Calculated properties

## orthorhombic Pca2_1 HfO2:Sr (3.12% of cation sites) with compensating vacancies on 1.56% and additional uncompensated vacancies on 3.12% of the O sites, zero external stress, random alloy modelled by one Hf31SrO61 SQS
r2SCAN+rVV10 results
remark: not checked against measurements
K_VRH: 209 GPa
Hill shear modulus, G_H: 108 GPa

## monoclinic ZrO2, pair made of substitutional magnesium on the zirconium site and substitutional niobium on the zirconium site, charge -2, spin 1/2, about C1 symmetry, nucleus: O with 3 Zr at 2.15 to 2.26 Å and 1 Nb at 2.21 Å, 2.21 Å from the atom with the most spin
HSE06 results
smallest-magnitude principal value of the ¹⁷O hyperfine tensor: 3.77 MHz
principal component of A(¹⁷O) with the second-largest magnitude: -4.32 MHz
¹⁷O HFC principal value A_ii (greatest in magnitude): 4.50 MHz
core-polarization contribution to the ¹⁷O isotropic hyperfine coupling constant: 0.99 MHz